Simulation summary

Compound & Case & Theory & Remark & Result \\
\hline
amorphous multicomponent oxide with In, Ga and Zn cations in a mole ratio of 1:3:6 & Zn atom (bonded to 4 O and 1 H; to 5 O without the defect; 1.91 Å from the defect) at interstitial H (charge -1; as H on metal; nearest metals Zn at 1.7 Å, Zn at 1.9 Å, Zn at 2.0 Å, Zn at 3.1 Å and Zn at 3.4 Å) & LAK on r2SCAN geometries & such values missed their lab check; a learned potential made the glass; usually not the lowest form at this charge; includes a lasting rearrangement of the glass & C_Q (e²qQ/h) of ⁶⁷Zn -23.5 MHz \\
NH₂/NH-terminated β-Si₃N₄(101̄0) (4.5 NH₂/nm², 4.5 NH/nm²) & etch step (*N)3Si(NH2) + HF(g) + HF(g) → (*N)3SiF + HF(g) + NH3(g) (HF replacing NH2, with a second HF as the proton's relay), 1.32 nm² surface cell & HSE06-D3(BJ)//r2SCAN+rVV10 with a ωB97M-V cluster correction & r2SCAN+rVV10 missed its lab check on barriers; a higher saddle may lie on the way; the saddle covers only a later part of the step; the saddle covers only part of the step & barrier height ΔE‡ above the adsorbed pre-reaction complex 1.03 eV; transition-state energy relative to the separated reactants -0.71 eV; transition-state energy relative to the adsorbed products 1.12 eV \\